Calculations on HfSc5Au8 in Cmmm, No. 65 with HSE yield a mixing energy relative to Sc3Au4 and Hf3Au4 in the I4/mmm structure of 26.51 meV atom⁻¹.
Calculations on a neutral oxygen monovacancy (V_O) (site 1 of 4) in TeSO4 in Cc, No. 9 (supercell size: 24 atoms) with HSE yield a largest displacement magnitude among host-lattice atoms of 0.582 angstrom.
With MACE-MPA-0 (machine-learned potential), we obtain for BaSrZr2As4O16 in C2/m, No. 12 a mean atomic volume of 16.4 A^3/atom.
With DFT-LDA, we obtain for an aluminum-on-oxygen substitution (Al_O) in SrRu2O6 in P-31m, No. 162 (16.7% Al-doped) a calculated energy gap between occupied and unoccupied states of 0.000 eV.